DFT results

[DFT-r2SCAN] CsH2I in Pmmn, Cl substituting for I, 1 in 8: unit cell dimension a = 5.414 angstrom, b = 5.602 angstrom, c-axis length = 8.157 angstrom, mean dopant–neighbour distance over the 2 closest atoms = 2.656 angstrom, change in average atomic volume = -2.205 %
[DFT-r2SCAN] V3Co7 in C2/m, monoclinic: unit cell dimension a = 12.74 angstrom, b = 3.495 angstrom, c-axis length = 4.940 angstrom, density = 8.759 g/cc, mean nearest-neighbour distance = 2.418 angstrom, conventional unit cell angle β = 102.9 °